formula & space group & theory & remark & highest optical phonon frequency at Γ [cm-1] \\
\hline
HfTaCSb & No. 187 & DFT (PBEsol) & without LO-TO splitting & 615 \\
AgCu2Bi & Pmmn & DFT (PBEsol) & without LO-TO splitting & 207 \\
BaTlO6I & No. 149 & DFT (PBEsol) & without LO-TO splitting & 666 \\
InCu2Sn4 & No. 166 & DFT (r2SCAN) & without LO-TO splitting & 151 \\